Computed values

NiTaMo4 in Cmmm | PBEsol | formation enthalpy: 0.1 eV per atom
Ru2RhCo4Ni in P4/mmm | rVV10 (remark: doubtful) | G_VRH: 123.8 GPa | aggregate Young's modulus Y (VRH): 312.8 GPa | elastic stiffness constant C11: 333.0 GPa | elastic stiffness constant C12: 149.2 GPa | elastic stiffness constant C13: 172.0 GPa | elastic stiffness constant C33: 328.0 GPa
ordered Ba0.5Sr0.5Sc2O4 in P-31m | HSE06 | formation enthalpy: -3.4 eV per atom
Co4Pd3Fe2 in C2/m | r2SCAN | magnetic moment: 1.6 Bohr magnetons per atom
CaAu5Si2 in Immm | PET-MAD-S 1.6 (machine-learned potential) | formation enthalpy: -0.3 eV per atom
Nb10Si7 in P-31m | r2SCAN | formation enthalpy: -0.7 eV per atom
YRu4Si6 in I-42m, -4.5% uniaxial strain along [110] | HSE06 | DOS near EF (about ±0.4 eV): 0.282 states/eV per atom
K4WO5 in I4 | PBEsol | K0: 28 GPa
LaSn in Pm-3m | PBEsol | lattice constant a: 3.902 angstrom | theoretical density: 7.198 g/cm³ | ⟨dNN⟩: 3.380 angstrom
Sr2NiO3Br in P4/nmm, on the lattice of Sr2NiO3Cl | PBEsol | transverse wave speed cT in a polycrystalline solid: 2.920 km s⁻¹ | θD^el: 393.6 K
ordered GaTe0.5S0.5 in P3m1, P3m1 order with 17% unlike pairs | r2SCAN (remark: doubtful: it includes the strain energy of another functional's geometry) | total energy with respect to the P-3m1 configuration with 0% unlike-atom pairs: -0.076 meV/atom
C6H2B2Cl2Se4 in P-1 | LDA (remark: doubtful) | harmonic mean of the directional hole effective masses: 3.013 m_e